Calculated properties

Task: estimate the PBEsol ΔSCF on r2SCAN+rVV10 geometries result for a Co atom (bonded to 3 C and N, and to 3 Cu of the surface) of intact adsorbed Co(CO)3(NO) on clean Cu(111) surface (surface coverage 1.14 nm⁻²) (remark: its lab check passed, but had no case like this; its calibration, in a metal, may not carry over; less sure for a transition metal in a compound).
Answer: Co 2p3/2 core-level binding energy relative to EF (calibrated against one experimental peak) 779.63 eV

Q: What does PBE0-D3(BJ) on r2SCAN+rVV10 geometries give for the reaction Si-O + H2O → Si-OH + H-O of one molecule with one Si-O bond in TiSi2O6 in the amorphous state (Si–O scission at a site chosen as representative, 1.61 Å bond, target Si bound to 4 O, leaving-group O shared by 1 Si and 1 Ti with a bridging angle of 139°) (remark: barely checked against measurements; a learned potential made the glass; other bonds change too; probably about 0.2 eV too low, to judge by coupled cluster on molecules; the search is unsure in glasses with a metal; the attacked bond doesn't fully break; a higher saddle may lie on the way; counted from a lower form of the glass)?
A: The ΔE‡ (relative to the separated gas molecule and glass) is 0.96 eV.

Task: estimate the ωB97M-V/SMD//B3LYP-D4 with no outer waters result for the aqueous conversion of [Ba(H2PO4)(H2O)8]⁺ (capped square antiprismatic, singlet, ligand bound by 1 phosphoryl O, protonated at phosphoryl O ×2) to [Ba(H2PO4)(H2O)6]⁺ (square antiprismatic, singlet, ligand bound by 1 phosphoryl O and 1 phosphoryl OH, protonated at coordinated phosphoryl O and phosphoryl O) (balanced by liquid water; ligand, in any protonation state: phosphate) (remark: not checked against measurements).
Answer: standard-state Gibbs free energy change (25 °C) -16.8 kJ/mol

Task: estimate the hybrid DFT (HSE06) result for the Hf-C pair (Hf_Si–C_Si) in low quartz (SiO2) (energetically preferred configuration in each charge state) (remark: the supercell may bias an open shell's anisotropy; not checked against measurements).
Answer: change in charged-state formation energy at EF = VBM, q = +1, hydrostatic ΔV/V = -1.5% 47 meV, change in charged-state formation energy at EF = VBM, q = +1, hydrostatic ΔV/V = +1.5% -42 meV, strain-induced shift in formation energy under -2% in-plane biaxial strain on (001), q = +1, EF = E_VBM 152 meV, strain-induced shift in formation energy under +2% in-plane biaxial strain on (001), q = +1, EF = E_VBM -176 meV, ΔE_form (-1% strain, uniaxial stress ∥ [100], q = +1, EF at VBM, most stable orientation) 24 meV and ΔE_form (+1% strain, uniaxial stress ∥ [100], q = +1, EF at VBM, most stable orientation) -36 meV

Q: What does optB86b-vdW give for a 3-layer stack of α-In2Se3-type Ga2Se3 (fourfold side up) in AcBbA BaCcB CbAaC stacking (stacking order: bottom → top, anions: uppercase) (remark: not checked against measurements; rough, as the gap is nearly or fully closed; sensitive to the choice of valence shells)?
A: The interlayer binding energy per interface is 20.15 meV/Å².

Q: What does PBE0-D3(BJ) on r2SCAN+rVV10 geometries give for one Ar atom in Zr2Al2O7 in the amorphous state (remark: not checked against measurements; a learned potential made the glass)?
A: The median over 5 cells of the minimum solution energy (relative to the free gas, negative if bound) is 1.32 eV.

Q: What does r2SCAN+rVV10 give for planar-constrained hexagonal h-AlN doped with Si on 6.25% of cation sites and charge-balanced by 2.08% cation vacancies (εxx = εyy = +2% referred to the wurtzite phase's (0001) plane, one SQS realization, Al44Si3N48) (remark: not checked against measurements)?
A: The a-axis lattice constant is 3.157 Å and the c-axis lattice constant is 4.304 Å.

Q: What does r2SCAN+rVV10 give for an isolated slab with 6 metal-atom layers built from bulk P21/c ZrO2 in the (001) orientation (2×1, bare, 1 Sn for Zr per cell (54 Å²), dopants in the cation layer just beneath the outermost one) (remark: this method missed its lab check)?
A: The segregation energy from the film's middle (negative if favorable) is -0.029 eV per Sn.

Task: estimate the LAK on r2SCAN geometries result for anatase TiO2 (I41/amd) with Si on 6.25% of the Ti sites (1.8×10²¹ cm⁻³) (periodic array of neutral dopants, at the undoped r2SCAN lattice, no spin-orbit coupling) (remark: not checked against measurements).
Answer: cell volume times rms matrix element of the dopant potential between conduction states separated by 0.66 Å⁻¹ and lying 0.12 eV from the band edge 25 eV Å³

Q: What does rev-vdW-DF2 give for Ir(CH2CHCH2)(CO)3 adsorbed on Ir(211) already carrying 7.7 CO adsorbates per square nanometre (cell cross-section 1.82 nm^2) (remark: an adsorbed state may be short-lived; it may split as it lands)?
A: The shortest iridium-iridium bond from adsorbate to surface is 2.76 Å, the nearest surface Ir distance from adsorbate C is 1.97 Å, the nearest surface Ir distance from adsorbate H is 1.86 Å, the longest intra-adsorbate C-C bond length is 1.48 Å, the length of the C–H bond in the adsorbed state is 1.19 Å and the maximum Ir-C bond length within the adsorbate is 2.19 Å.

Task: estimate the hybrid DFT (HSE06) result for Pd on Sn's site in Zn2SnO4 in P4122 (remark: less sure for a partly filled d or f shell; a charge may not be stable; the carriers may be the host's own; the host's gap may be too narrow).
Answer: (2+/+) charge transition level above the VBM 0.19 eV and (2+/+) charge transition level below the CBM 3.12 eV

Q: What does DD-PBE0 on HSE06 geometries give for Tc replacing Ga in monoclinic InGaZnO4 in No. 10 (Ga and Zn ordered in rows, charge +1, spin 3/2, about Cs symmetry, nucleus: In with 6 O at 2.13 to 2.23 Å, 3.66 Å from the atom with the most spin, mean of 2 alike)?
A: The Voronoi atomic spin population ρ is 0.004 electrons.

Q: What does hybrid DFT (HSE06) give for Ge on Ga's site with added H near the interface of Si3N4 on the polar faces of GaN (3.2 Å into the GaN from interface 1, the Ga face, (0001), of GaN against Si3N4) (remark: one site in one model; shallow levels aren't counted; the passivant doesn't stay bonded at the defect)?
A: The charge state with minimum formation energy at the GaN VBM is 2 e and the q (EF at GaN CBM) is 0.00 e.

Q: What does CCSD(T)//ωB97X-D3(BJ) give for the gas-phase ligand exchange IrHF5 + BH3 → IrH2F4 + BH2F (remark: not checked against measurements; a species has a lower, rearranged form; strong spin-orbit coupling is left out)?
A: The ΔH_rxn at 298 K is -310.1 kJ/mol.

Task: estimate the DFT (r2SCAN) result for an O atom (bonded to 3 Ga and 1 Zn at 1.88 to 2.14 Å) in amorphous GaZnO_x (Ga/Zn = 2/1) (defect-free, melt-quenched sample 4) (remark: such values missed their lab check; a learned potential made the glass).
Answer: electric quadrupole coupling constant C_Q of the O-17 nucleus 2.56 MHz and EFG tensor asymmetry 0.64

Q: What does r2SCAN+rVV10 give for Cr replacing As in monoclinic As2Se3 in No. 14 (4e Wyckoff site, 3 Se neighbours, mean distance 2.42 Å)?
A: The nearest-neighbour distance dNN of Cr (neighbour: Se), charge 0 is 2.41 Å, the off-center displacement of Cr (charge state 0) is 0.42 Å, the nearest-neighbour distance dNN of Cr (neighbour: Se), charge -1 is 2.54 Å and the off-center displacement of Cr (charge state -1) is 0.40 Å.